1. HgCd7S6Te2 [P3m1]: Stillinger-Weber (force field) lowest Γ-point phonon frequency excluding acoustic modes (imaginary reported as negative) 26.27 cm⁻¹